Computed values

* LaPd9Y2 (No. 123), neutral Pd_i center, 24-atom cell, from the pure elements: DFT (r2SCAN) E_form 1.5 eV
* As5BGa4 (No. 82): DFT-PBEsol calculated maximum bandgap in the neighbourhood of the Fermi energy 0.928 eV, calculated electronic gap between occupied and empty levels 0.928 eV
* O3SrV (No. 166): DFT (r2SCAN) (remark: doubtful: the cells may be in different spin or electronic states, so their differences needn't come from the stated change) a-axis length 5.413 Å, unit-cell parameter c 6.632 Å, crystal density 5.522 g/cm3, mean nearest-neighbour (NN) spacing 2.073 Å
* zinc silicate (No. 122), Ag_Si center, 1 in 8: r²SCAN+D3(BJ) substitution energy 12.5 eV
* ordered BeMg0.5Zn0.5Ge2N4 (No. 6): DFT (r2SCAN) (remark: doubtful: two programs disagree under PBEsol) formation energy from the elements -0.6 eV/atom
* In6NPSb4 (No. 25): r²SCAN+SOC density of states within about 0.4 eV of the Fermi energy 0.094 states/eV per atom
* OSiTi3 (No. 63), (110) face, 9.0 Å film: DFT (r2SCAN) surface energy 2.2 J/m^2
* strontium orthogermanate (No. 70), (010) face, 7.8 Å film: optB86b-vdW calculated energy band gap 2.3 eV
* LaC8 (P6/mmm): HSE12 density of states within about 0.4 eV of the Fermi energy 0.138 states/eV per atom
* FeHf3Rh2 (No. 123), (101) face, 11.9 Å film: hybrid DFT (HSE06) calculated energy band gap 0.0 eV
* KO2Y (No. 194), (11-20) face, 5.1 Å film: DFT (r2SCAN) surface energy 1.3 J/m^2
* C5Si4Ti (No. 8), P_Si center (site 4 of 4), 1 in 12: mBJ largest atomic spin magnetic moment 0.239 μB
* InS2SbSe (No. 11), 2D sheet, 1 layer: HSEsol calculated smallest direct gap 2.237 eV
* AuPt3 (No. 47), neutral Au_Pt center (next to 2 Au and 10 Pt), 32-atom cell: DFT (r2SCAN) average displacement of first-nearest-neighbor atoms away from the defect site 0.021 Å, largest displacement magnitude among host-lattice atoms 0.031 Å
* RbLiZnO2 (C2/m): DFT-PBEsol atomic volume 13 Å³/atom
* PtRh4Ta5 (No. 123), (101) face, 11.2 Å film: MACE-MPA-0 (machine-learned potential) surface energy 2.5 J/m^2
* InMg7 (No. 225), neutral Vac_Mg center (next to 12 Mg), 64-atom cell, Mg-rich: r²SCAN+D3(BJ)-ATM (remark: doubtful) E_form 1.2 eV
* Zn3Zr (No. 221), Ta_Zr center, 1 in 8: hybrid DFT (HSE06) substitution energy 0.8 eV
* AsSiTe2Ti2 (No. 115), 2D sheet, 2 layers: DFT (LDA) density of states within about 0.2 eV of the Fermi energy 0.363 states/eV per atom
* Bi2CaO4 (No. 12), (001) face, 18.3 Å film: r²SCAN+rVV10 VBM depth below vacuum 5.8 eV
* Sr5Al6 (P-6m2), neutral Sr vacancy (16-fold site), 33-atom cell, Al-rich: DFT (r2SCAN) E_form 0.9 eV
* ordered In0.75Al0.125Ga0.125Se0.75S0.25 (No. 1): r²SCAN+D3(BJ) effective mass of electrons 0.16 mₑ
* Au3CaZn3, (0001)-oriented slab, about 10 Å thick (on the ordered crystal's own axes), with Ba for the outermost Ca: hybrid DFT (HSE06) density of states within about 0.2 eV of the Fermi energy 0.299 states/eV per atom
* ZrCoSi3 (Cmmm): DFT (r2SCAN) a-axis length 3.835 Å, cell length b 20.44 Å, unit-cell parameter c 3.788 Å, crystal density 5.243 g/cm3, mean nearest-neighbour (NN) spacing 2.311 Å, shortest nearest-neighbor distance 2.146 Å
* BIn2Sb3 (No. 119): DFT (r2SCAN) density of states within about 0.2 eV of the Fermi energy 0.088 states/eV per atom
* ordered Mg0.5Cd0.25Zn0.25S (No. 121), Ga_Cd center, 1 in 4: N12 (remark: doubtful: it includes the strain energy of another functional's geometry) substitution energy 1.0 eV
* CaAg4P2 (Cmmm): MACE-MPA-0 (machine-learned potential) Voigt–Reuss–Hill shear modulus 24.76 GPa, polycrystalline Young's modulus (Hill) 66.96 GPa, isotropic Poisson ratio (VRH) 0.352
* Rh8V (No. 139): DFT (r2SCAN) a-axis length 8.047 Å, unit-cell parameter c 3.781 Å, crystal density 11.86 g/cm3, mean nearest-neighbour (NN) spacing 2.632 Å, shortest nearest-neighbor distance 2.607 Å
* AuCl3Fr (No. 139), Ni_Au center (4-fold site), 1 in 8: N12 (remark: doubtful) calculated maximum bandgap in the neighbourhood of the Fermi energy 0.842 eV
* CsF2Tl (No. 12): DFT (LDA) (remark: doubtful: it includes the strain energy of another functional's geometry) formation energy from the elements -2.2 eV/atom
* AlAu5 (No. 189), (10-10) face, 8.6 Å film: MACE-MPA-0 (machine-learned potential) surface energy 0.8 J/m^2
* AuC2Hf4S (No. 187), neutral Vac_S center, 32-atom cell: DFT-PBEsol density of states within about 0.4 eV of the Fermi energy 0.460 states/eV per atom